Within r²SCAN, Mg4ZrAu5 (space group P4/mmm) is found to have a color coordinate L* of 90, an a* coordinate in CIELAB color space of 0.00, a b* value of 5 and a chroma (C*_ab) of 5.